{"compound": "hexagonal Nb4GaC2As", "space_group": "P-6m2", "method": "DFT (r2SCAN)", "unscreened plasma energy of free electrons [eV]": 4.23, "least unscreened plasma energy over polarisations [eV]": 2.34, "lowest plasmon [eV]": 21.24, "sunlight absorbed by an opaque piece [%]": 44, "daylight through a 10 nm film [%]": 21, "width of hyperbolic range [eV]": 0.06}
{"compound": "triclinic MnV(PO4)2", "space_group": "P1", "method": "r2SCAN+U", "energy above hull [meV/atom]": 17, "density [g/cm³]": 3.36}
{"compound": "La6RhAl2", "space_group": "P-62m", "method": "DFT (r2SCAN)", "elastic constant (C11) [GPa]": 60.8, "elastic constant (C12) [GPa]": 22.6, "elastic constant (C13) [GPa]": 26.9, "elastic constant (C33) [GPa]": 48.0, "elastic constant (C44) [GPa]": 18.5}
{"compound": "tetragonal Y5Ir2Bi", "space_group": "I4/mcm", "method": "DFT (r2SCAN)", "bulk modulus [GPa]": 61}
{"compound": "orthorhombic Sr2SnS4", "space_group": "Cmmm", "method": "r2SCAN+rVV10", "elastic constant (C11) [GPa]": 67.6, "elastic constant (C12) [GPa]": 25.5, "elastic constant (C13) [GPa]": 28.7, "elastic constant (C22) [GPa]": 89.5, "elastic constant (C23) [GPa]": 21.1, "elastic constant (C33) [GPa]": 92.6}
{"compound": "Pb3HgI6Br2", "space_group": "C2/m", "method": "r2SCAN+rVV10", "mean Bader charge (Pb) [e]": 1.08, "mean Bader charge (Hg) [e]": 0.55, "mean Bader charge (I) [e]": -0.42, "mean Bader charge (Br) [e]": -0.62}
{"compound": "monoclinic Ba2CuAgAu6", "space_group": "C2/m", "method": "DFT (r2SCAN)", "permittivity at 633 nm (ε1)": -4.4, "permittivity at 633 nm (ε2)": 16}
{"compound": "monoclinic Ta2FeSi2", "space_group": "C2/m", "method": "DFT (r2SCAN)", "mean Bader charge (Ta) [e]": 1.11, "mean Bader charge (Fe) [e]": -0.71, "mean Bader charge (Si) [e]": -0.76}
{"compound": "K2NaScBr6", "space_group": "P21/c", "method": "r2SCAN+rVV10", "electrons per atom (filled shells, K 3p)": 6.0, "band centre from the valence band top (filled shells, K 3p) [eV]": -11.59, "electrons per atom (filled shells, Sc 3d)": 1.5, "electrons per atom (filled shells, Br 4p)": 5.6, "band centre from the valence band top (filled shells, Br 4p) [eV]": -1.04}
{"compound": "Sn3Bi2As6", "space_group": "R3m", "method": "r2SCAN+rVV10", "volume [Å³ per atom]": 24.9}
{"compound": "orthorhombic SrAuGe", "space_group": "Pmmm", "method": "DFT (r2SCAN)", "interband ε2 (0.5 eV)": 19, "interband ε2 (0.75 eV)": 13, "interband ε2 (1 eV)": 14, "interband ε2 (1.25 eV)": 19, "interband ε2 (1.5 eV)": 17, "interband ε2 (2 eV)": 14}
{"compound": "tetragonal CaIrPtGe2", "space_group": "I-4m2", "method": "DFT (r2SCAN)", "width of hyperbolic range [eV]": 0.00, "mean interband ε2 from 800 to 2500 nm": 27}
{"compound": "monoclinic Fe3IrPt6", "space_group": "P2_1/m", "method": "DFT (r2SCAN)", "calculated band gap [eV]": 0.00}
{"compound": "C26H32N6NiO8", "space_group": "P-1", "method": "r2SCAN+rVV10", "mean Bader charge (N) [e]": -0.51, "mean Bader charge (H) [e]": 0.22, "mean Bader charge (Ni) [e]": 1.31, "mean Bader charge (C) [e]": 0.03, "mean Bader charge (O) [e]": -0.74}
{"compound": "triclinic K2MgPu3O12", "space_group": "P-1", "method": "r2SCAN+U", "formation energy [eV per atom]": -2.42}
{"compound": "BaNi2Sn2O7", "space_group": "I4/mmm", "method": "r2SCAN+U", "electron density of states mass [m_e]": 0.31, "effective density of conduction states at 300 K [per cm³]": 4.3e+18, "distance to the next conduction band of its spin [eV]": 1.88, "hole mass [m_e]": 2.5, "hole density of states mass [m_e]": 5.0, "effective density of valence states at 300 K [per cm³]": 2.8e+20}